Relaxed structures from a DFT study of these cases:
- the reaction Al* + F* + H(Me2amd)(g) → Al(Me2amd)* + HF(g) (Me2amd = N,N'-dimethylacetamidinate) at a top Al atom (originally bonded to 3 F and 3 O) on fluorinated α-Al2O3(0001), with 10.2 F per nm²
- the reaction Al(Me2amd)* + 2 F* → Al vacancy + AlF2(Me2amd)(g) (Me2amd = N,N'-dimethylacetamidinate) at a top Al atom (originally bonded to 3 F and 3 O) on fluorinated α-Al2O3(0001), with 10.2 F per nm²
- the reaction Al* + 3 F* → Al vacancy + AlF3(g) at a top Al atom (originally bonded to 3 F and 3 O) on fluorinated α-Al2O3(0001), with 10.2 F per nm²
- the reaction Al* + 3 F* + H(Me2amd)(g) → Al vacancy + AlF2(Me2amd)(g) + HF(g) (Me2amd = N,N'-dimethylacetamidinate) at a top Al atom (originally bonded to 3 F and 3 O) on fluorinated α-Al2O3(0001), with 10.2 F per nm²
- a top Al atom (originally bonded to 3 F and 3 O) carrying 1 Me2amd (the surface has 1 F fewer; Me2amd = N,N'-dimethylacetamidinate) on fluorinated α-Al2O3(0001), with 10.2 F per nm²

They can include metastable forms and reference structures, such as a clean host or a free molecule. Learned potentials proposed many of the starting structures, and made any amorphous part.

A slab (Al56C4F27H9N2O70), relaxed in r2SCAN+rVV10 with the first 42 atoms held:
168
Lattice="12.5758 0 0 -6.2879 10.891 0 0 0 30" pbc="T T F"
F 8.126 1.446 6.001
F 3.639 3.002 6.001
F -0.848 4.56 6
F 7.23 6.113 6.001
F 2.74 7.672 6
F -1.755 9.225 6
F 6.331 10.783 6
Al 0.031 0.167 7.603
Al 8.114 1.724 7.604
Al 3.624 3.28 7.603
Al -0.867 4.836 7.604
Al 7.217 6.391 7.604
Al 2.726 7.947 7.604
Al -1.766 9.503 7.603
F 8.436 0.029 8.319
F 3.944 1.584 8.319
F -0.547 3.14 8.318
F 7.538 4.697 8.318
F 3.046 6.253 8.318
F -1.445 7.808 8.318
F 6.639 9.364 8.318
O 11.106 0.622 8.385
O 1.325 1.072 8.357
O 6.614 2.178 8.385
O 9.409 2.628 8.357
O 2.123 3.734 8.385
O 4.918 4.184 8.357
O -2.368 5.29 8.385
O 0.427 5.74 8.357
O 5.716 6.846 8.385
O -4.065 7.295 8.357
O 1.225 8.402 8.385
O 4.02 8.852 8.357
O -3.267 9.957 8.384
O -0.472 10.407 8.357
Al 5.508 1.033 9.221
Al 1.017 2.589 9.221
Al 9.102 4.145 9.221
Al 4.61 5.701 9.221
Al 0.118 7.257 9.221
Al -4.372 8.813 9.221
Al 3.712 10.369 9.221
Al 2.672 0.477 9.539
Al 10.749 2.033 9.536
Al 6.25 3.583 9.546
Al -2.726 6.692 9.539
Al 5.358 8.245 9.537
Al 0.868 9.806 9.54
Al 1.763 5.133 9.553
O 4.301 0.104 10.472
O 6.817 0.519 10.49
O 9.614 0.903 10.467
O -0.203 1.673 10.462
O 2.324 2.083 10.49
O 5.124 2.451 10.475
O 7.878 3.229 10.454
O 10.414 3.644 10.485
O 0.622 4.012 10.487
O 3.382 4.779 10.467
O 5.912 5.197 10.472
O 8.715 5.572 10.472
O -1.106 6.338 10.471
O 1.42 6.753 10.491
O 4.219 7.125 10.468
O 6.988 7.891 10.458
O -3.061 8.306 10.483
O -0.264 8.684 10.478
O 2.497 9.439 10.467
O 5.02 9.861 10.481
O -4.749 10.241 10.464
Al 0.027 0.018 11.263
Al 8.087 1.578 11.287
Al 3.609 3.123 11.326
Al -0.895 4.689 11.321
Al 7.185 6.229 11.296
Al 2.713 7.774 11.301
Al -1.778 9.344 11.285
Al 5.39 1.044 11.846
Al 0.895 2.609 11.838
Al 8.944 4.182 11.816
Al 4.464 5.689 11.827
Al -0.005 7.241 11.825
Al -4.485 8.795 11.804
Al 3.589 10.354 11.791
O 8.387 0.141 12.637
O 11.191 0.501 12.602
O 3.873 1.669 12.65
O 9.183 2.533 12.597
O 4.695 4.055 12.624
O 7.43 4.805 12.638
O 0.2 5.6 12.643
O 5.767 6.737 12.613
O 8.304 7.156 12.627
O 1.283 8.301 12.641
O 3.801 8.709 12.648
O 6.579 9.466 12.615
O -3.19 9.845 12.613
O 1.083 0.955 12.652
O 6.699 2.043 12.651
O -0.636 3.216 12.7
O 2.187 3.603 12.661
O -2.305 5.14 12.671
O 2.957 6.36 12.671
O -1.511 7.91 12.664
O -0.672 10.279 12.709
Al 10.731 2.083 13.435
Al 2.707 0.547 13.526
Al 5.448 8.32 13.542
Al 0.973 9.902 13.527
Al 6.279 3.664 13.645
Al -2.672 6.771 13.615
Al 1.804 5.198 13.66
Al 6.211 10.835 13.846
Al 8.057 1.622 13.899
Al 3.534 3.109 13.944
Al 7.105 6.231 13.884
Al 2.604 7.781 13.901
Al -1.873 9.311 13.874
Al -0.962 4.652 13.952
F 7.014 0.4 14.706
O 9.662 1.14 14.711
F 5.092 2.733 14.722
F 8.694 5.691 14.68
O 6.792 7.772 14.722
O -3.011 8.237 14.738
O 5.085 9.714 14.685
F -2.243 10.794 14.726
O 2.496 1.921 14.768
O 7.676 3.118 14.758
F 0.579 4.274 14.768
O 3.19 4.651 14.782
O 5.994 5.145 14.754
O -1.321 6.197 14.785
O 1.487 6.694 14.763
F 4.158 7.245 14.824
F -0.332 8.83 14.846
O 2.298 9.33 14.792
O 10.512 3.496 14.92
O -4.837 10.522 14.87
O -0.416 1.434 14.966
Al 3.609 10.357 15.296
Al -4.541 8.781 15.442
Al 4.485 5.546 15.513
Al -0.026 7.11 15.507
Al 1.222 1.275 15.694
Al 8.853 3.97 15.716
Al 10.809 1.997 16.129
F 10.449 0.227 16.805
F 9.293 2.578 16.852
F 8.575 4.98 17.003
F 4.422 5.782 17.138
F -0.043 7.29 17.141
F -4.559 8.932 17.09
H -1.642 4.609 17.289
H 2.929 0.228 17.487
N 1.184 1.384 17.513
N -0.676 2.753 17.526
C 0.383 2.245 18.148
C -1.219 4.007 18.09
C 2.325 0.774 18.211
H -0.432 4.611 18.536
H 2.958 1.531 18.678
H -2.016 3.83 18.814
H 1.995 0.045 18.952
C 0.719 2.639 19.552
H 1.503 3.402 19.555
H 1.104 1.78 20.097
H -0.147 3.032 20.075

A slab (Al56C4F27H9N2O70), relaxed in r2SCAN+rVV10 with the first 42 atoms held:
168
Lattice="12.5758 0 0 -6.2879 10.891 0 0 0 30" pbc="T T F"
F 8.126 1.446 6.001
F 3.639 3.002 6.001
F -0.848 4.56 6
F 7.23 6.113 6.001
F 2.74 7.672 6
F -1.755 9.225 6
F 6.331 10.783 6
Al 0.031 0.167 7.603
Al 8.114 1.724 7.604
Al 3.624 3.28 7.603
Al -0.867 4.836 7.604
Al 7.217 6.391 7.604
Al 2.726 7.947 7.604
Al -1.766 9.503 7.603
F 8.436 0.029 8.319
F 3.944 1.584 8.319
F -0.547 3.14 8.318
F 7.538 4.697 8.318
F 3.046 6.253 8.318
F -1.445 7.808 8.318
F 6.639 9.364 8.318
O 11.106 0.622 8.385
O 1.325 1.072 8.357
O 6.614 2.178 8.385
O 9.409 2.628 8.357
O 2.123 3.734 8.385
O 4.918 4.184 8.357
O -2.368 5.29 8.385
O 0.427 5.74 8.357
O 5.716 6.846 8.385
O -4.065 7.295 8.357
O 1.225 8.402 8.385
O 4.02 8.852 8.357
O -3.267 9.957 8.384
O -0.472 10.407 8.357
Al 5.508 1.033 9.221
Al 1.017 2.589 9.221
Al 9.102 4.145 9.221
Al 4.61 5.701 9.221
Al 0.118 7.257 9.221
Al -4.372 8.813 9.221
Al 3.712 10.369 9.221
Al 2.669 0.473 9.543
Al 10.748 2.029 9.538
Al 6.252 3.583 9.543
Al 1.763 5.134 9.548
Al -2.727 6.694 9.541
Al 5.364 8.25 9.535
Al 0.865 9.807 9.541
O 4.302 0.107 10.468
O 6.815 0.517 10.486
O 9.611 0.903 10.469
O -0.207 1.675 10.469
O 2.321 2.087 10.483
O 5.122 2.453 10.471
O 7.876 3.228 10.455
O 10.412 3.641 10.491
O 0.616 4.014 10.487
O 3.384 4.782 10.46
O 5.915 5.203 10.474
O 8.718 5.57 10.472
O -1.099 6.328 10.484
O 1.419 6.747 10.501
O 4.222 7.129 10.462
O 6.992 7.892 10.453
O -3.056 8.302 10.477
O -0.264 8.679 10.479
O 2.495 9.439 10.468
O 5.015 9.864 10.481
O -4.751 10.244 10.466
Al 0.022 0.012 11.3
Al 8.081 1.572 11.286
Al 3.609 3.118 11.301
Al -0.901 4.68 11.322
Al 7.196 6.241 11.298
Al 2.719 7.785 11.294
Al -1.783 9.345 11.289
Al 0.888 2.601 11.82
Al 8.937 4.176 11.818
Al 4.493 5.698 11.805
Al -0.006 7.237 11.829
Al -4.482 8.811 11.814
Al 3.597 10.358 11.797
Al 5.368 1.038 11.854
O 8.383 0.137 12.638
O 11.19 0.492 12.617
O 6.688 2.041 12.643
O 9.18 2.528 12.602
O 2.171 3.626 12.634
O 4.691 4.058 12.608
O 7.426 4.812 12.636
O 2.984 6.375 12.646
O 5.77 6.75 12.61
O 8.308 7.161 12.627
O 1.289 8.289 12.644
O 6.569 9.477 12.594
O -3.167 9.842 12.599
O 1.07 0.98 12.655
O 3.852 1.665 12.653
O -0.639 3.221 12.73
O -2.308 5.142 12.673
O 0.211 5.568 12.686
O -1.498 7.897 12.671
O 3.803 8.714 12.66
O -0.666 10.273 12.703
Al 10.727 2.051 13.446
Al 5.471 8.352 13.54
Al 0.968 9.896 13.525
Al 2.653 0.522 13.622
Al 6.275 3.671 13.632
Al 1.869 5.237 13.552
Al -2.671 6.783 13.623
Al 8.036 1.622 13.895
Al 3.557 3.105 13.887
Al 7.094 6.246 13.887
Al 2.613 7.784 13.904
Al -1.88 9.323 13.875
Al 6.279 10.862 13.929
Al -1.022 4.633 13.958
F 7.003 0.393 14.703
O 9.626 1.132 14.721
O 2.452 1.995 14.72
F 5.083 2.742 14.716
O 7.646 3.122 14.741
O 3.161 4.64 14.743
O 5.974 5.149 14.742
F 8.684 5.693 14.683
O 1.484 6.645 14.732
O 6.792 7.778 14.723
O -2.984 8.224 14.744
O 5.093 9.736 14.701
O -4.772 10.446 14.744
F -2.214 10.819 14.725
O -1.3 6.169 14.8
F 4.137 7.235 14.845
F -0.319 8.823 14.836
O 2.287 9.314 14.8
O -0.492 1.532 14.921
O 10.446 3.518 14.945
F 0.531 4.029 14.975
Al 3.599 10.344 15.293
Al -4.526 8.819 15.427
Al 0.991 2.338 15.515
Al 4.46 5.53 15.502
Al -0.014 7.113 15.496
Al 8.791 3.998 15.711
Al 10.678 1.992 16.144
F 10.397 0.224 16.811
F 9.154 2.565 16.832
H 3.109 1.081 16.926
F 8.501 4.992 17.007
F 4.349 5.69 17.132
F 0.015 7.294 17.127
F -4.528 8.909 17.083
N 1.227 1.894 17.285
N -0.865 2.748 17.581
C 2.42 1.186 17.761
H -2.057 4.48 17.797
H 2.165 0.183 18.11
C 0.268 2.263 18.115
C -1.57 3.739 18.427
H 2.918 1.747 18.553
H 10.233 3.285 19.049
H -0.859 4.276 19.052
C 0.472 2.157 19.59
H 0.886 1.175 19.819
H 1.201 2.897 19.931
H -0.455 2.293 20.137
